Calculated properties

1. trigonal RhC6N6H3 (No. 162), biaxial ε_∥ = -2.4%, (0001) plane: TASK calculated smallest direct gap 5.917 eV